* amorphous Si3N4 film surface with NH2 and NH site densities of 4.3 and 4.3 nm⁻², respectively, reaction Mo(NMe2)4 → MoC8H24N4* (in which the surface's N-Si bond parts; Mo(NMe2)4 = tetrakis(dimethylamido)molybdenum), 1.16 nm² cell: HSE06-D3(BJ)//r2SCAN+rVV10 (remark: not checked against measurements; a structure isn't fully relaxed; its edge-sharing tetrahedra may be unusually reactive; one patch of a glass that a learned potential made; other bonds change too; the slab has a lower form) reaction energy (from the separated reactants to the adsorbed products) -1.28 eV